{"compound": "heavily doped SiGe (F-43m) with 3.7% substitution of Si by Ga ([Ga] = 8.7×10²⁰ cm⁻³)", "system": "neutral dopants arranged periodically in an ordered alloy, fixed undoped r2SCAN cell, without spin-orbit interaction", "method": "TASK on r2SCAN geometries", "remark": "the same calculation in HSE06 missed its lab check", "optical effective mass of the holes [m_e]": 0.302, "unscreened plasma energy [eV]": 1.99}
{"compound": "heavily doped SiGe (F-43m) with 3.7% substitution of Si by B ([B] = 8.7×10²⁰ cm⁻³)", "system": "neutral dopants arranged periodically in an ordered alloy, fixed undoped r2SCAN cell, without spin-orbit interaction", "method": "LAK on r2SCAN geometries", "remark": "the same calculation in HSE06 missed its lab check", "optical effective mass of the holes [m_e]": 0.343, "unscreened plasma energy [eV]": 1.87}
{"compound": "4H-SiC (P63mc) doped with 3.8×10²⁰ cm⁻³ Al (0.781% of the Si sublattice)", "system": "periodic neutral impurity centers of 3m symmetry, hexagonal site with a first shell of 4 C, pristine r2SCAN lattice vectors, non-SOC calculation", "method": "LAK on r2SCAN geometries", "remark": "the same calculation in HSE06 missed its lab check; another form is close in energy, and other methods may prefer it; the mass is rough, as the band is strongly mixed", "optical effective mass of the holes [m_e]": 1.23, "unscreened plasma energy [eV]": 0.651}
{"compound": "heavily doped SiGe (F-43m) with 0.926% substitution of Ge by In ([In] = 2.2×10²⁰ cm⁻³)", "system": "neutral dopants arranged periodically in an ordered alloy, fixed undoped r2SCAN cell, without spin-orbit interaction", "method": "r2SCAN", "remark": "the same calculation in HSE06 missed its lab check", "optical effective mass of the holes [m_e]": 0.300, "unscreened plasma energy [eV]": 0.999}
{"compound": "SiC (polytype 3C, space group F-43m, dopant Ga, Si-site dopant occupancy 3.7%, concentration 1.8×10²¹ cm⁻³)", "system": "neutral dopants in a periodic supercell, undoped r2SCAN lattice parameters, without SOC", "method": "TASK on r2SCAN geometries", "remark": "the same calculation in HSE06 missed its lab check", "optical effective mass of the holes [m_e]": 0.734, "unscreened plasma energy [eV]": 1.83}
{"compound": "hexagonal SiC (4H, P6₃mc) with 1.0×10²¹ B atoms/cm³ occupying 2.08% of the C positions", "system": "periodic neutral impurity centers of 3m symmetry, pseudo-cubic site with a first shell of 4 Si, pristine r2SCAN lattice vectors, non-SOC calculation", "method": "r2SCAN", "remark": "the same calculation in HSE06 missed its lab check; another form is close in energy, and other methods may prefer it; the mass is rough, as the band is strongly mixed", "optical effective mass of the holes [m_e]": 1.42, "unscreened plasma energy [eV]": 0.988}
{"compound": "Si3Ge (P-4m2) with Al on 0.694% of the Si sites (2.5×10²⁰ cm⁻³)", "system": "ordered alloy, periodic array of neutral dopants, site beside 2 Si and 2 Ge, at the undoped r2SCAN lattice, site symmetry mm2, no spin-orbit coupling", "method": "LAK on r2SCAN geometries", "remark": "the same calculation in HSE06 missed its lab check; another form is close in energy, and other methods may prefer it", "optical effective mass of the holes [m_e]": 0.341, "unscreened plasma energy [eV]": 1.01}
{"compound": "heavily doped SiGe (F-43m) with 1.56% substitution of Si by Al ([Al] = 3.7×10²⁰ cm⁻³)", "system": "neutral dopants arranged periodically in an ordered alloy, fixed undoped r2SCAN cell, without spin-orbit interaction", "method": "LAK on r2SCAN geometries", "remark": "the same calculation in HSE06 missed its lab check", "optical effective mass of the holes [m_e]": 0.324, "unscreened plasma energy [eV]": 1.25}